DFT results

RPBE run on P segregated at the Σ9 (221)[11̄0] symmetric tilt grain boundary in bcc Mo, areal solute density 1/0.89 nm⁻² (remark: the same calculation in r2SCAN missed its lab check) finished: segregation energy at the preferred site with respect to the substitutional position in bulk Mo (negative = exothermic) = -2.05 eV